Simulation summary

Within r2SCAN meta-GGA, an O atom (bonded to 2 In and 1 Zn; 2.56 Å from the defect) at an O vacancy (charge 0; the missing O was bonded to 1 In, 1 Ga and 1 Zn; nearest metals Ga at 1.4 Å, Zn at 1.8 Å, In at 2.2 Å, Zn at 3.0 Å and In at 3.5 Å) in a-InGaZnO4 (low density, 5.24 g/cc) (remark: such values missed their lab check; a learned potential made the glass) is found to have a ¹⁷O quadrupolar coupling constant C_Q of -5.41 MHz and a quadrupole asymmetry parameter η of 0.82.

beta-zirconium monosilicide in Cmcm was studied in TASK (remark: not checked against measurements), where its S_F, summed over both spins equals 12.9 Å⁻², its average Fermi velocity equals 6.78 ×10⁵ m/s and its electronic density of states at the Fermi energy, N(E_F) equals 0.225 states/(eV atom).

NiAs-type IrSn (single-crystalline, specularity parameter p = 0, average over crystal orientations) was studied in RPBE + a Boltzmann size-effect model (remark: not checked against measurements; its bulk resistivity comes from a calculation that missed its lab check), where its ρ_film (5 nm, 295 K) equals 22.9 uOhm cm, its ρ_film (10 nm, 295 K) equals 17.3 uOhm cm, its ρ_film (20 nm, 295 K) equals 14.3 uOhm cm and its ρ_film (50 nm, 295 K) equals 12.5 uOhm cm.

Methanethiol adsorbed on clean (110) surface of molybdenum (A = 1.12 nm² per cell) was studied in rev-vdW-DF2//r²SCAN+rVV10 (remark: this method missed its lab check on desorption), where its adsorption energy for molecular (undissociated) adsorption, negative if favourable equals -1.63 eV.

Within RPBE//rev-vdW-DF2, an acac adlayer on Al/Rh-terminated RhAl(110) (1.77 nm² cell, acac: acetylacetonate) (remark: not checked against measurements) is found to have a ΔE_f per adsorbate at θ = 4.0 nm⁻² (ref. CH4(g), H2O(g), H2(g)) of 6.87 eV and a ΔE_f per adsorbate at θ = 4.5 nm⁻² (ref. CH4(g), H2O(g), H2(g)) of 7.01 eV.

Within optB88-vdW//rev-vdW-DF2, loss of one H atom from adsorbed N(CH3)2 to the surface, forming CH3NCH2* and H*, on Si-terminated TaSi2(10-12) (remark: not checked against measurements) is found to have a reaction energy with each species adsorbed separately of 0.22 eV.

Within r2SCAN meta-GGA, a Ga atom (bonded to 5 O at 1.91 to 1.99 Å) in In-Ga-Zn oxide (amorphous, 2:1:2 metal atomic ratio) (defect-free, melt-quenched sample 1) (remark: such values missed their lab check; a learned potential made the glass) is found to have a C_Q(⁷¹Ga) of 10.2 MHz and a quadrupole asymmetry parameter η of 0.54.

Within LAK on r²SCAN geometries, a Zn atom (bonded to 3 O and 1 H; to 5 O without the defect; 1.88 Å from the defect) at an O vacancy holding two H (charge 0; as two H on metals; the missing O was bonded to 2 Ga and 1 Zn; nearest metals Ga at 1.9 Å, Zn at 1.9 Å, Ga at 2.2 Å, Ga at 2.8 Å and In at 3.6 Å) in In-Ga-Zn oxide (amorphous, 2:1:1 metal atomic ratio) (remark: such values missed their lab check; a learned potential made the glass; includes a lasting rearrangement of the glass; the sign means little, as η is near 1) is found to have a C_Q(⁶⁷Zn) of 32.7 MHz.

the gas-phase abstraction reaction of TaF5 with SiCl3 to give TaF4 and SiCl3F was studied in PW6B95-D3(BJ)//ωB97X-D3(BJ) (remark: the same calculation in ωB97M-V missed its lab check on activation energies; a lower saddle may exist; strong spin-orbit coupling is left out), where its H(TS) − H(separated reactants) at 298 K on the doublet (S = 1/2) surface equals 7.4 kJ/mol.

cyclo[CH2CH2CH2CH2CH2CH2]* on Si-terminated C54-TiSi2(111) was studied in rev-vdW-DF2, where its C–C bond distance in the adsorbate equals 1.53 Å.

Within rev-vdW-DF2 with HSE06 band edges, As incorporated on the Al sublattice (AsAl) in zinc-blende aluminum antimonide (each chemical potential set to the energy per atom of the pure element) (remark: not checked against measurements) is found to have a defect formation energy E^f for a mid-gap Fermi level of 1.53 eV and a most stable charge state with the Fermi level at midgap of 0.00 e.

the C2H5 + O → CH3CH + OH reaction with all species adsorbed on Ru(0001) was studied in harmonic transition-state theory on RPBE//rev-vdW-DF2, where its log10 k_fwd (s⁻¹ per site, unit coverages) at 200 °C equals -0.2, its log10 k_fwd (s⁻¹ per site, unit coverages) at 300 °C equals 2.1, its log10 k_fwd (s⁻¹ per site, unit coverages) at 400 °C equals 3.8 and its log10 of the site-normalized backward rate constant in s⁻¹ at unit coverages, 300 °C equals 3.7.

loss of one H atom from adsorbed CHCHCHCCH to the surface, forming CHCCHCHC* and H*, on Si-terminated NbSi2(10-12) was studied in harmonic transition-state theory on r²SCAN+rVV10//rev-vdW-DF2 (remark: the same calculation in rev-vdW-DF2 missed its lab check on barriers), where its base-10 logarithm of the forward reaction rate constant in s⁻¹ at 200 °C equals 5.0, its base-10 logarithm of the forward reaction rate constant in s⁻¹ at 300 °C equals 6.4, its base-10 logarithm of the forward reaction rate constant in s⁻¹ at 400 °C equals 7.5 and its log10 of the site-normalized backward rate constant in s⁻¹ at unit coverages, 300 °C equals 4.9.

Within ωB97M-V//ωB97X-D3(BJ), the gas-phase dissociative ionization e⁻ + SnH3(iPr) → SnH3 + iPr⁺ + 2 e⁻ (remark: not checked against measurements) is found to have a thermochemical threshold E_th(0 K) of 9.80 eV.

gaseous SnMe3(SiCl3) (name: trimethyl(trichlorosilyl)tin) was studied in ωB97M-V//ωB97X-D3(BJ) (remark: not checked against measurements), where its vertical ionization energy equals 9.41 eV, its adiabatic ionization potential equals 8.62 eV, its adiabatic electron affinity (AEA) equals 0.53 eV and its first VDE of the corresponding monoanion equals 1.91 eV.

Within LAK on r²SCAN geometries, an O atom (bonded to 1 Ga and 2 Zn; to 1 Ga and 3 Zn without the defect; 2.74 Å from the defect) at an O vacancy (charge +2; the missing O was bonded to 1 Ga and 3 Zn; nearest metals Zn at 2.0 Å, Zn at 2.5 Å, Zn at 2.7 Å, Ga at 2.8 Å and Ga at 3.1 Å) in amorphous In-Ga-Zn oxide (In:Ga:Zn = 1:3:6) (remark: such values missed their lab check; a learned potential made the glass; includes a lasting rearrangement of the glass) is found to have a ¹⁷O quadrupolar coupling constant C_Q of 3.85 MHz.